First-principles data

Task: estimate the vdW-DF-cx result for Ca$_{2}$CdSnS$_{4}$ (Pmmm).
Answer: density 4.09 g/cm³ and energy above competing phases 35 meV/atom

Q: What does r2SCAN give for Th$_{2}$Mn$_{2}$Co$_{15}$ (R-3m)?
A: The density is 9.67 g/cm³, the cohesive energy is 4.79 eV/atom and the states at Fermi level is 0.68 per eV per atom.